First-principles data

| Compound | Space group | Case | Theory | Remark | Isotropic hyperfine interaction parameter for tantalum-181 [MHz] |
|---|---|---|---|---|---|
| orthorhombic HfO₂ | Pca2₁, #29 | Ta_Hf, charge -1, spin 1, about C1 symmetry, nucleus: Ta with 7 O at 2.12 to 2.31 Å, part of the defect and with the most spin | DD-PBE0 on HSE06 geometries | transition-metal guests' couplings missed their lab check; much of the isotropic part may be the PAW potential's error; the PAW potential made test molecules' isotropic parts too large; the electron may be partly the host's own; the orbital term is left out, and may be large; the isotropic part lacks core polarization | -522 |